DFT results

Formula; Case; Functional; Remark; NQCC C_Q for Ga-71 [MHz]
amorphous GaZnO_x (Ga/Zn = 2/1); "Ga atom (bonded to 4 O; 3.77 Å from the defect) at an O vacancy (charge +2; the missing O was bonded to 2 Ga and 1 Zn; nearest metals Ga at 2.0 Å, Ga at 2.3 Å, Zn at 2.5 Å, Ga at 3.1 Å and Ga at 3.4 Å)"; LAK on r2SCAN geometries; "such values missed their lab check; a learned potential made the glass; includes a lasting rearrangement of the glass; the sign means little, as η is near 1"; 20.4